Computed values

CaRhNiGe2 in I-4m2, no. 119 by DFT (PBEsol) -> DOS within ~0.2 eV of EF 0.610 states/eV per atom, G_Hill 43.93 GPa, Young's modulus (Voigt–Reuss–Hill average) 115.7 GPa, C11 153.3 GPa, C12 60.25 GPa, C13 92.56 GPa
TaMoRhPt in Pmmm, no. 47 by WC -> DOS within ~0.2 eV of EF 0.529 states/eV per atom, average vF 6.203 10⁵ m/s
Ag2In2Se3S in Pm, +2% uniaxial strain along [010], other dimensions held by LAK -> DOS within ~0.2 eV of EF 0.034 states/eV per atom
PdAlO2 in P63/mmc, no. 194, with the lattice vectors of PdGaO2 by DFT (r2SCAN) -> DOS within ~0.2 eV of EF 0.126 states/eV per atom
TaNiGa in P-6m2 by DFT (PBEsol) -> DOS within ~0.2 eV of EF 0.757 states/eV per atom, average vF 2.869 10⁵ m/s, G_Hill 95.03 GPa, Young's modulus (Voigt–Reuss–Hill average) 246.3 GPa, C11 346.2 GPa, C12 149.0 GPa
Zr3Ti3Ge2Si in P-62m, no. 189 by DFT (LDA) -> DOS within ~0.2 eV of EF 0.637 states/eV per atom
HfTa4 in C2/m, no. 12 by vdW-DF3-opt2 -> DOS within ~0.2 eV of EF 1.489 states/eV per atom
ScNiGe in P-62m, no. 189 by DFT (LDA) -> DOS within ~0.2 eV of EF 0.603 states/eV per atom